Q: What does r2SCAN on HSE06 geometries give for La(Zr)-V(O) in m-ZrO2 (charge 0, spin 1/2, on the O site with 3 Zr at a mean 2.09 Å, about C1 symmetry, nucleus: Zr with 6 O at 2.07 to 2.17 Å, 3.6 Å from the atom with the most spin) (remark: not checked against measurements)?
A: The quadrupole coupling eQVzz/h of ⁹¹Zr is -55.9 MHz.